formula, system, method, remark, result
2H-molybdenum diselenide, arsenic-on-molybdenum substitution, HSE06 hybrid DFT, a charge may not be stable; a further charge may be stable; this method missed its lab check, "maximum stable charge state, q_max 1 e; lowest stable net charge -1 e"
amorphous SiO2 surface with 4.1 OH groups per nm², "band of the Si-O stretch of OH bonded to Si (mixed with the motion of the slab's own bonds; 3 modes per cell) at the reacting site before the step O-H* + Si(nPr)(OMe)3 → O-Si(nPr)(OMe)2* + MeOH, cell area 1.5 nm²", r²SCAN+rVV10, "one small patch, and a learned potential made the glass; less sure, as it couples to atoms that were held", relative contribution of the named vibration to the band 67 %
reaction CH3NH2* → CH3* + NH2* on Ni-terminated δ-Ni2Si(100) (axes b < a < c), -, harmonic transition-state theory on r²SCAN+rVV10//rev-vdW-DF2, the same calculation in rev-vdW-DF2 missed its lab check on barriers, "log10 of the forward rate coefficient in s⁻¹ at 200 °C -6.6; log10 of the forward rate coefficient in s⁻¹ at 300 °C -3.1; log10 of the forward rate coefficient in s⁻¹ at 400 °C -0.7; log10 kb (s⁻¹ per site, unit coverages) at 300 °C -5.8; base-10 logarithm of the reactive sticking coefficient at 300 °C -6.3"
indium nitride, "hydrogen-on-nitrogen substitution, 1×10²⁰ cm⁻³ of defects in the +2 charge state, neglecting phonon-carrier scattering", PBEsol (partly with r²SCAN force constants) + T-matrix and Boltzmann transport, "the same calculation in r2SCAN missed its lab check on dopants that give free carriers; the host's gap nearly or wholly closes in this functional; rough, as an atom is too loosely held to be harmonic", average inverse relaxation time for phonon-defect scattering at 0.5 THz (mass term only) 0.00027 ns⁻¹; average inverse relaxation time for phonon-defect scattering at 1 THz (mass term only) 0.0041 ns⁻¹; average inverse relaxation time for phonon-defect scattering at 1.5 THz (mass term only) 0.020 ns⁻¹; average inverse relaxation time for phonon-defect scattering at 2 THz (mass term only) 0.065 ns⁻¹; average inverse relaxation time for phonon-defect scattering at 3 THz (mass term only) 0.38 ns⁻¹; average inverse relaxation time for phonon-defect scattering at 4 THz (mass term only) 0.28 ns⁻¹